{"compound": "β-Si3N4", "space_group": "P63/m", "system": "Ag on Si's site, charge -2, spin 1/2, about Cs symmetry, nucleus: Si with 4 N at 1.65 to 1.76 Å, 3.14 Å from the atom with the most spin, mean of 2 alike", "method": "hybrid DFT (HSE06)", "remark": "the isotropic part lacks core polarization", "²⁹Si isotropic hyperfine coupling constant [MHz]": 2.91, "²⁹Si dipolar hyperfine coupling T (A∥ = a_iso + 2T) [MHz]": -0.78}
{"compound": "Si", "system": "complex formed by a substitutional Sb impurity and a substitutional Se impurity, charge 0, spin 1/2, about C3v symmetry, nucleus: Si with 4 Si at 2.35 to 2.36 Å, 3.86 Å from the atom with the most spin, mean of 3 alike", "method": "hybrid DFT (HSE06)", "remark": "probably depends on the cell's size; the isotropic part lacks core polarization", "²⁹Si isotropic hyperfine coupling constant [MHz]": -14.6, "²⁹Si dipolar hyperfine coupling T (A∥ = a_iso + 2T) [MHz]": -0.79}
{"compound": "4H-SiC", "space_group": "P63mc", "system": "Mo on Si's site, 4H polytype, charge +1, spin 1/2, on the quasi-cubic site of Si, about Cs symmetry, nucleus: Si with 4 C at 1.87 to 1.90 Å, 3.08 Å from the atom with the most spin, mean of 2 alike", "method": "DD-PBE0 on HSE06 geometries", "remark": "the isotropic part lacks core polarization", "²⁹Si isotropic hyperfine coupling constant [MHz]": -43.5, "²⁹Si dipolar hyperfine coupling T (A∥ = a_iso + 2T) [MHz]": -2.70}
{"compound": "alpha-quartz SiO2", "system": "complex formed by substitutional S on the O site and a vacancy on the O sublattice, charge -1, spin 1/2, about C1 symmetry, nucleus: Si with 3 O at 1.62 to 1.63 Å and 1 S at 2.07 Å, 3.59 Å from the atom with the most spin", "method": "PBEsol on HSE06 geometries", "remark": "a lower, rearranged state exists; the isotropic part lacks core polarization", "²⁹Si isotropic hyperfine coupling constant [MHz]": -31.0, "²⁹Si dipolar hyperfine coupling T (A∥ = a_iso + 2T) [MHz]": -1.57}